DFT results

According to TASK, an O vacancy near the interface of amorphous SiO2 on amorphous InGaZnO4 (model 2) (2.1 Å into the amorphous InGaZnO4 from interface 2, at a site bonded to 1 Ga + 2 In + 1 Zn) (remark: one site in one model; one charge is only metastable; the glass itself may hold the carrier; not converged with the cell's size; a lower structure may be missing; the same calculation in HSE06 missed its lab check) has a thermodynamic charge-state transition energy (+2/0) measured from the valence band top of amorphous InGaZnO$_4$ of 2.71 eV.

According to HISS, O-deficient site (V_O) with 2 H added, close to the a-HfO$_2$/a-InGaZnO$_4$ interface (z = 0.0 Å into amorphous HfO$_2$, with z = 0 at interface 1) (remark: one site in one model; one charge is only metastable; the glass itself may hold the carrier; the passivant doesn't stay bonded at the defect; includes a wider rearrangement of the stack; its depth differs with its charge; the same calculation in HSE06 missed its lab check) has a thermodynamic charge-state transition energy (+4/+2) measured from the valence band top of amorphous InGaZnO$_4$ of 3.88 eV.

At the TASK level, an O vacancy with 2 neighboring O replaced by 2 N, near the a-Al$_2$O$_3$/a-InGaZnO$_4$ interface (z = 1.2 Å into amorphous Al$_2$O$_3$, with z = 0 at interface 1) (remark: one site in one model; one charge is only metastable; the glass itself may hold the carrier; the defect moves or rebonds away from this site; includes a wider rearrangement of the stack; an unsure charge correction; the same calculation in HSE06 missed its lab check) shows a thermodynamic charge-state transition energy (+4/+3) measured from the valence band top of amorphous InGaZnO$_4$ of 0.19 eV.